| Crystal | Symmetry | Theory | Shear modulus [GPa] | Young's modulus [GPa] | measured |
|---|---|---|---|---|---|
| SnTeS4 | P2/m | r2SCAN+rVV10 | 19 | 48 | - |
| MgAl4V3O4(BO3)4 | Pm | r2SCAN+U | 81 | 211 | - |
| orthorhombic Mo$_2$O$_3$ | #60 | r²SCAN | 133 | 344 | - |
| trigonal Gd$_3$In$_5$S$_{12}$ | #156 | r²SCAN | 16 | 41 | - |
| tetragonal Co$_6$Ni$_4$Pd$_3$Cu$_{11}$ | #139 | r²SCAN | 69 | 185 | - |
| CuFeRh2O5 | P-6m2 | r2SCAN+U | 56 | 154 | - |
| monoclinic CuVO$_2$ | #12 | r2SCAN+U | 48 | 131 | - |
| cubic FePdPt$_6$ | #225 | r²SCAN | 75 | 204 | - |
| tetragonal FeCoPt$_2$ | #123 | r²SCAN | 93 | 246 | - |
| NiVTe2 | Pmna | r2SCAN+rVV10 | 17 | 45 | - |
| hexagonal ReMnB$_4$ | #187 | r²SCAN | 267 | 609 | - |
| ZrFeSb | F-43m | r²SCAN | 71 | 176 | - |
| hexagonal Zr$_2$FeN | #194 | r²SCAN | 78 | 197 | - |
| YCuOSe | P4/nmm | r²SCAN | 39 | 103 | - |
| cubic ZrO$_2$ | #205 | r²SCAN | 99 | 261 | ZrO2 (monoclinic, P21/c): shear modulus 97 GPa (polycrystal, extrapolated to zero porosity); ZrO2 (phase not stated): Young's modulus 210 GPa (approximate) |
| trigonal KSbTeO$_6$ | #149 | r2SCAN+rVV10 | 31.8 | 81.5 | - |
| LiMn2N3 | R-3m | r²SCAN | 61 | 155 | - |
| orthorhombic MgBeH$_4$ | #63 | r²SCAN | 31 | 72 | - |
| CoPd6PtSi4 | P-62m | r²SCAN | 52 | 143 | - |
| MnFe3PtB4 | P42mc | r²SCAN | 138 | 345 | - |
| monoclinic NiAl$_3$O$_5$ | #10 | r2SCAN+U | 58 | 154 | - |
| KIn5S8 | C2/m | r²SCAN | 19 | 49 | - |
| tetragonal Ca$_4$MgPdSi$_2$ | #140 | r²SCAN | 30 | 75 | - |
| rhombohedral ordered In$_{0.5}$Al$_{0.5}$BO$_3$ | #155 | r²SCAN | 103 | 264 | - |
| LiMnSi2B12 | Pnma | r²SCAN | 137 | 326 | - |
| orthorhombic MgMoO$_3$ | #62 | r2SCAN+U | 86 | 225 | - |
| triclinic NiCrO$_3$ | #2 | r2SCAN+U | 100 | 257 | - |
| triclinic V$_2$O$_3$ | #2 | r2SCAN+U | 75 | 199 | V2O3 (α-Al2O3 type (trigonal), R-3c): shear modulus 81.2 GPa (single crystal, 298 K, Hill average, ultrasonic pulse) |
| cubic BiFeO$_3$ | #198 | r2SCAN+U | 46 | 120 | - |
| trigonal Bi$_4$As$_2$Te$_3$ | #164 | r2SCAN+D4 | 21 | 53 | - |
| tetragonal ErCrCoSi$_2$ | #129 | r²SCAN | 93 | 226 | - |
| CoGa2Al6 | P-62m | r²SCAN | 44 | 113 | - |